First-principles data

When the initial uptake of MoCl5 after the inhibitor butylphosphonic acid (100 Pa; a full layer wherever it stays) on H-passivated Si(100)-2×1 surface (one H per dimer atom) relative to amorphous SiO$_{2}$ with 4.1 OH groups per nm² (precursor at 10 Pa) is calculated with transition-state theory on r2SCAN+rVV10 (no better than guessing on published processes) (remark: this method missed its lab check on sticking probabilities; first steps on ideal surfaces, not a film's selectivity; one patch of a glass that a learned potential made; the slab has a lower form; this approach missed its lab check on selectivity; uptake on SiO2 is rough), the log10 of the uptake rate on H-terminated Si normalized to that on SiO$_{2}$ at 250 °C is -0.2, the log10 of the uptake rate on H-terminated Si normalized to that on SiO$_{2}$ at 400 °C is -0.1 and the log10 of the uptake rate on H-terminated Si normalized to that on SiO$_{2}$ at 550 °C is 0.0.